{"compound": "NiAlGe", "space_group": "F-43m, no. 216", "system": "cobalt incorporated on the nickel sublattice, substituted fraction x = 1/8", "method": "vdW-DF-cx", "density of states within about 0.4 eV of the Fermi level [states/eV per atom]": 0.383}
{"compound": "Sc2PAs", "space_group": "R-3m, no. 166", "system": "nitrogen incorporated on the phosphorus sublattice, substituted fraction x = 1/13", "method": "optPBE-vdW", "density of states within about 0.4 eV of the Fermi level [states/eV per atom]": 0.155}
{"compound": "Zr3Cr8Al", "space_group": "P3m1, no. 156", "system": "neutral vacant chromium site (site 2 of 4), 36-site supercell", "method": "LDA", "density of states within about 0.4 eV of the Fermi level [states/eV per atom]": 1.062}
{"compound": "EuC2", "space_group": "I4/mmm", "method": "PBEsol", "density of states within about 0.4 eV of the Fermi level [states/eV per atom]": 2.279, "spin polarisation near the Fermi level [%]": 94.31, "largest spin moment on one atom [μB]": 6.486}
{"compound": "Ni7Sn8", "space_group": "P2/m", "system": "neutral Sn vacancy (next to 5 Ni and 1 Sn), 30-atom cell", "method": "r²SCAN", "density of states within about 0.4 eV of the Fermi level [states/eV per atom]": 0.469}
{"compound": "Mo5RuPtAl", "space_group": "Pmm2, no. 25", "system": "neutral interstitial hydrogen atom, 32-site supercell", "method": "r²SCAN", "density of states within about 0.4 eV of the Fermi level [states/eV per atom]": 0.574}
{"compound": "Nb2Ir9Rh", "space_group": "P4/mmm, no. 123", "method": "r²SCAN", "density of states within about 0.4 eV of the Fermi level [states/eV per atom]": 0.739}
{"compound": "NbWMo2Te8", "space_group": "P-6m2, no. 187", "system": "sulfur incorporated on the tellurium sublattice (site 1 of 4), substituted fraction x = 1/32", "method": "rVV10", "remark": "doubtful: the cells may differ in a second way, such as a distortion that only some of them made, so their differences needn't come from the stated change", "density of states within about 0.4 eV of the Fermi level [states/eV per atom]": 0.350}
{"compound": "Mg2Pd3Sn2", "space_group": "R3m", "system": "Li substituting for Pd (site 2 of 3), 1 in 12", "method": "optB86b-vdW", "density of states within about 0.4 eV of the Fermi level [states/eV per atom]": 0.382}
{"compound": "L12 TiRh3", "system": "gold incorporated on the rhodium sublattice, substituted fraction x = 1/24", "method": "vdW-DF-cx", "density of states within about 0.4 eV of the Fermi level [states/eV per atom]": 0.866}
{"compound": "Nb2Fe3Co", "space_group": "R-3m, no. 166", "system": "gold incorporated on the cobalt sublattice, substituted fraction x = 1/4", "method": "r²SCAN", "density of states within about 0.4 eV of the Fermi level [states/eV per atom]": 1.047, "spin polarisation near the Fermi level [%]": 9.39, "net spin moment of the cell [μB]": 35.62, "largest spin moment on one atom [μB]": 2.659}
{"compound": "Hf12TiAl3", "space_group": "P4/mmm, no. 123", "method": "r²SCAN+SOC", "density of states within about 0.4 eV of the Fermi level [states/eV per atom]": 0.945}
{"compound": "CoPt3Se8", "space_group": "R-3m, no. 166", "method": "HSE06", "density of states within about 0.4 eV of the Fermi level [states/eV per atom]": 0.263}
{"compound": "CaRhN", "space_group": "P42/mmc", "system": "neutral N vacancy, 24-atom cell", "method": "PBEsol", "density of states within about 0.4 eV of the Fermi level [states/eV per atom]": 0.625}
{"compound": "Zr4CO", "space_group": "P2/m", "method": "PBEsol", "density of states within about 0.4 eV of the Fermi level [states/eV per atom]": 0.805}
{"compound": "Sc6InAl5", "space_group": "Immm, no. 71", "system": "neutral vacant scandium site (next to 7 Al, 1 In and 6 Sc), 24-site supercell", "method": "mBEEF", "density of states within about 0.4 eV of the Fermi level [states/eV per atom]": 0.561}